| compound | space group | case | theory | remark | result |
|---|---|---|---|---|---|
| Sr3PbO4 | Pm-3m | - | HSE03 | - | electron effective mass 0.33 m_0 |
| TeAs2 | P-3m1 | at p = 0.5 GPa | DFT-LDA | - | V/N 24 A^3/atom |
| Fe2AgSbTe4 | Aem2 | - | DFT (PBEsol) | not the ground state | DOS near EF (about ±0.4 eV) 0.950 states/eV per atom; near-EF spin polarization -46.86 %; largest single-site spin moment (m_max) 2.550 μ_B; relative energy E_rel (reference: I-42m ordering) -7.138 meV/atom |
| Bi10NbHfLa6 | P-31m | - | r2SCAN meta-GGA | - | V/N 30 A^3/atom |
| Pd3CoFe2 | P2/m | - | r2SCAN meta-GGA | - | V/N 14 A^3/atom |
| Sn4Mg3GeO8 | Pm | at p = 4.5 GPa | rev-vdW-DF2 | - | V/N 15 A^3/atom |
| BiAs3Te6 | P21/m | - | r2SCAN meta-GGA | - | electron effective mass 0.19 m_0 |
| Na2PtS2 | Immm | +0.8% uniaxial strain along [010] | DFT (PBEsol) | - | direction-averaged hole mass mh (harmonic mean) 1.094 m_0; E(ε) − E(0) 0.197 meV/atom; uniaxial tensile stress (negative in compression) 0.554 GPa |
| SrTe3 | P-421m | at 1 GPa | HSE06 hybrid DFT | - | relative volume change -3.018 % |
| Ni2CoSi2 | I4/mmm | using the WNi2Si2 cell parameters | r2SCAN meta-GGA | - | theoretical VBM–CBM gap 0.0 eV |
| SnCo2Fe2 | R-3m | - | r2SCAN meta-GGA | - | DOS near EF (about ±0.2 eV) 0.518 states/eV per atom; near-EF spin polarization -42.95 %; modulus of rigidity (Hill average) 74.92 GPa; Hill Young's modulus EH 193.6 GPa; elastic tensor component C11 284.8 GPa; elastic tensor component C12 96.67 GPa |
| AlAgS2 | R-3m | - | WC | - | direction-averaged hole mass mh (harmonic mean) 0.654 m_0 |
| SrGeF | R-3m | +6.75% shear, axes [1-100] and [11-20] | DFT (PBEsol) | - | electron effective mass 0.07 m_0 |
| Sn4Au2Cu | R-3m | - | HSE12s | - | DOS near EF (about ±0.2 eV) 0.364 states/eV per atom |
| Ni9Os2As | P4/mmm | - | DFT (PBEsol) | - | V/N 11 A^3/atom |
| RhLiCs2F6 | Fm-3m | - | DFT (PBEsol) | - | median of the optical transition energies 11.57 eV; modulus of rigidity (Hill average) 9.49 GPa; Hill Young's modulus EH 26.50 GPa; elastic tensor component C11 42.92 GPa; elastic tensor component C12 42.40 GPa |
| C4H9Sb7 | P21/m | - | MS0 | doubtful: the cells may differ in a second way, such as a distortion that only some of them made, so their differences needn't come from the stated change | DOS near EF (about ±0.4 eV) 0.125 states/eV per atom |
| Al7Sb5As2 | R3m | at 4.5 GPa | HSE06 hybrid DFT | - | a 4.171 Å; c lattice constant 71.70 Å; theoretical density 4.369 g/cm³; average nearest-neighbor distance 2.530 Å; shortest Sb–X distance (X in the first shell) 2.582 Å; longest Sb–neighbour distance in the first coordination sphere 2.610 Å |
| ordered Hf0.5Zr0.5Ni4As2 | Cmmm | - | MACE-MPA-0 (machine-learned potential) | without LO-TO splitting | highest Γ-point phonon frequency 279 1/cm |
| ErOF | Cmme | - | r²SCAN-L | - | net magnetic moment μ 0.0 μ_B/atom |
| CrP2Se6 | R3 | +1.5% (0001) biaxial strain | HSE06 hybrid DFT | - | theoretical VBM–CBM gap 0.0 eV |
| Pd6IrCr | P4/mmm | - | DFT (PBEsol) | doubtful | V/N 14 A^3/atom |
| AgK5O2Te | P4/mmm | - | mBJ | doubtful | direction-averaged hole mass mh (harmonic mean) 3.089 m_0 |
| PdCr3 | Pm-3n | using the V3Pd cell parameters | PET-OMat-S (machine-learned potential) | - | vL (polycrystal) 4.823 km s⁻¹; aggregate shear-wave velocity VS 2.513 km s⁻¹; Debye temperature from elastic constants 348.6 K |